At the r2SCAN level, 24R-silicon carbide (at 300 K) shows a frequency at which the normalised accumulated lattice thermal conductivity for 100 nm crystallites reaches 50% of 302 cm-1 and a frequency at which the normalised accumulated lattice thermal conductivity for 100 nm crystallites reaches 90% of 460 cm-1.